Crystal  Space group  Case  Functional  Remark  Result
MgZrIrMn  F-43m  -  DFT-PBEsol  without LO-TO splitting  top optical phonon 301 cm-1
NaLi2InP2  P-3m1  -  DFT (r2SCAN)  -  mean electron mass 0.42 m_e
orthorhombic Ag4PdPt  Pmmm, #47  -  vdW-DF3-opt1  -  energy of formation -0.02 eV/atom
orthorhombic CaRhZn  Imma, #74  -  hybrid DFT (HSE06)  -  density of states within about 0.2 eV of the Fermi level 0.346 states/eV per atom
Hg3ZnSeTe3  R3m  -  DFT (r2SCAN)  -  lowest optical phonon at the zone centre (negative if imaginary) 17.73 cm⁻¹
Sc2Zr2FeRuCo2  I4mm  +1.2% biaxial strain in the (001) plane  DFT (r2SCAN)  -  lowest optical phonon at the zone centre (negative if imaginary) 116.1 cm⁻¹
tetragonal AlGaZr  P4/nmm, #129  -  DFT-PBEsol  -  lowest optical phonon at the zone centre (negative if imaginary) 91.48 cm⁻¹; resistivity from phonons at 300 K (in the basal plane) 26.08 μΩ cm; resistivity from phonons at 300 K (along c) 22.65 μΩ cm; electron-phonon coupling constant λ 0.323; electrons' mean free path at 300 K 8.346 nm
trigonal NbNi2TiZn2  P-3m1, #164  -  DFT-PBEsol  -  bulk modulus 172 GPa